Q: What does r²SCAN with HSE06 band edges give for interstitial H in Li2CdSiS4 (space group Pmn21) (in the growth that favours it most)?
A: The formation energy with Fermi level in mid gap is 1.58 eV.

Q: What does r²SCAN+rVV10 with HSE06 band edges give for a Sn-for-Sb substitution (SnSb) in Sb$_{2}$S$_{3}$ (antimony trisulfide) (space group C2/m, No. 12) (site 4i at 0.13 0 0.49, in the growth that favours it most)?
A: The formation energy with Fermi level at valence band top (charge +1) is 0.21 eV, the formation energy with Fermi level at valence band top (charge 0) is 1.00 eV and the formation energy with Fermi level at valence band top (charge -1) is 1.54 eV.

Q: What does DFT-HSE06 give for a disordered solid solution of AgIn$_{x}$Ga$_{1-x}$Te$_{2}$ (x = 0.25) (space group I-42d, No. 122)?
A: The calculated band gap is 1.16 eV.

Q: What does r²SCAN+rVV10 with HSE06 band edges give for Al vacancy in Ga7AlSb8 (space group F-43m) (remark: further charges may be stable)?
A: The transition level above valence band (0/-1) is 0.02 eV, the transition level below conduction band (0/-1) is 0.91 eV, the transition level above valence band (-1/-2) is 0.08 eV, the transition level below conduction band (-1/-2) is 0.85 eV, the transition level above valence band (-2/-3) is 0.17 eV and the transition level below conduction band (-2/-3) is 0.76 eV.

Q: What does r²SCAN with HSE06 band edges give for N on Ga's site in InGaN2 (space group Pmc21)?
A: The zero phonon line (hole capture at charge 0) is 1.18 eV, the relaxation energy (hole capture at charge 0) is 0.34 eV, the mean phonon energy (hole capture at charge 0) is 77 meV, the lower bound on the Huang Rhys factor (hole capture at charge 0) is 4.4, the classical barrier to nonradiative capture (hole capture at charge 0) is 0.53 eV and the emission peak if radiative (hole capture at charge 0) is 0.85 eV.

Task: estimate the DFT-r2SCAN result for a Si–S defect pair (SiHf–SO) in monoclinic hafnium oxide (space group P2$_{1}$/c, No. 14) (remark: S_O–Si_Hf(+4) has rearranged away from the named sites; a level of S_O–Si_Hf may be missing).
Answer: transition level above valence band (+4/0) 1.33 eV

Task: estimate the DFT-HSE06 result for S hopping between interstitial positions in BN (boron nitride) (space group F-43m, No. 216) (zinc-blende, q=+2, unpaired electrons: 2) (remark: If the spin changes on the way, to 0 unpaired electrons, the barrier in r2SCAN could be as low as 4.10 eV; If the spin changes on the way, to 0 unpaired electrons, the barrier in HSE06 could be as low as 4.08 eV).
Answer: migration barrier (in all three dimensions) 4.94 eV

Q: What does DFT-r2SCAN give for the (010) surface plane of LaN$_{5}$Si$_{3}$ (space group P2$_{1}$2$_{1}$2$_{1}$, No. 19) (outermost layer La, subsurface N, Si and N, from the bulk band edges)?
A: The electron affinity is 0.09 eV.